| formula | symmetry | system | method | remark | result |
|---|---|---|---|---|---|
| tetragonal Ca2Cu3AlGe4 | P-4m2 | Cu_Ge⁰ (site 1 of 3), supercell of 30 atoms | optPBE-vdW | - | density of states within about 0.4 eV of the Fermi level 0.287 states/eV per atom |
| Sc2Te3 | R-3 | (11-20) surface, 10.6 Å film | vdW-DF3-opt1 | - | ionization potential 5.65 eV |
| trigonal Sc2HfIr2 | P-3m1 | - | GGA-PBEsol | - | density of states within about 0.4 eV of the Fermi level 0.607 states/eV per atom |
| rhombohedral ordered Cd0.6Zn0.4Se0.4Te0.6(11-20) surface | R3m | 8.7 Å thick | HSE06 | - | computed band gap 2.24 eV |
| monoclinic Bi4Te4SO | P2/m | - | rev-vdW-DF2 | - | density 7.829 g/cm³; mean distance to the nearest neighbour 2.894 Å; lattice constant a 7.222 Å; lattice constant b 4.182 Å; lattice constant c 10.06 Å; β of the conventional cell 103.3 ° |
| triclinic MnBi2S4 | P-1 | Fe_Mn (site 2 of 2), site fraction 1/4 | GGA-PBEsol | not the ground state; doubtful: it relaxed to a cell whose proportions differ from the given one's by over 8% | substitution energy 0.97 eV |
| Zr6Ga2Al | P-62m | (10-10) surface, 6.5 Å film | GGA-PBEsol | - | density of states within about 0.2 eV of the Fermi level 1.836 states/eV per atom |
| orthorhombic YWB4 | Pbam | - | r²SCAN+D3(BJ) | doubtful: the k-points may have missed a band edge, or a crossing of bands | computed band gap 0.36 eV |
| β-Y2Si2O7 | C2/m | Pd substituting for Y, 1 in 6 | GW (G₀W₀@r²SCAN) | - | computed gap between filled and empty levels 2.865 eV |
| orthorhombic Ta4W3Ir | Pmmm | - | optB88-vdW | - | density of states within about 0.4 eV of the Fermi level 0.539 states/eV per atom |
| tetragonal BeAg2I4 | I-42m | Br_I, Br doping level: 12.5% | HSE06 | - | lattice constant a 6.577 Å; lattice constant c 11.54 Å; mean distance from the doped site to its nearest neighbour 2.167 Å; change in volume per atom -1.827 % |
| YScN2 | I41/amd | (110) surface, 13.3 Å film | GGA-PBEsol | - | ionization potential 3.10 eV |
| tetragonal Sc5Co4Cu(101) surface | P4/mmm | 12.0 Å thick | r²SCAN | - | mean distance to the nearest neighbour 2.603 Å; distance between the film's outermost nuclei 11.19 Å; shortest distance between two atoms 2.445 Å |
| In5GaPSb5 | Cm | neutral In vacancy (site 1 of 5), 36-atom cell, from the pure elements | r²SCAN+D3(BJ) | doubtful | defect formation energy 2.50 eV |
| Ni7Ge2Si | I4/mmm | (100) surface, 5.4 Å film | HSE06 | doubtful: it includes the strain energy of another functional's geometry | surface energy 1.66 J/m² |
| tetragonal ScPt2Ag | I4/mmm | Ta_Sc, site fraction 1/8 | GGA-PBEsol | - | density of states within about 0.4 eV of the Fermi level 0.373 states/eV per atom |
| tetragonal Sc12TiAl3 | P4/mmm | Al_i⁰, supercell of 32 atoms | r²SCAN | - | largest shift of a host atom 0.730 Å |
| 1T-TiS2 | - | Nb_Ti, site fraction 1/9 | rVV10 | - | density of states within about 0.4 eV of the Fermi level 0.368 states/eV per atom |
| La3LuO6 | Cm | - | r²SCAN | - | volume 15.6 Å³ per atom |
| CdZn6S7 | R3m | Se substituting for S (site 4 of 7), 1 in 21 | r²SCANh | - | computed widest gap near the Fermi level 2.779 eV; computed gap between filled and empty levels 2.779 eV |
| tetragonal KAuC2(110) surface | P4/mmm | 12.0 Å thick | GGA-PBEsol | - | computed band gap 1.81 eV |
| orthorhombic Zr3TaN2(100) surface | Cmcm | 11.4 Å thick | HISS | - | density of states within about 0.2 eV of the Fermi level 0.451 states/eV per atom |
| monoclinic CuHgO2(010) surface | C2/m | 7.5 Å thick | r²SCAN | - | density of states within about 0.2 eV of the Fermi level 0.300 states/eV per atom; spin polarisation near the Fermi level -94.83 %; largest spin moment on one atom 0.569 μB |
| cubic Cu3N | - | Sc_Cu, site fraction 1/24 | r²SCAN | doubtful | substitution energy -0.98 eV |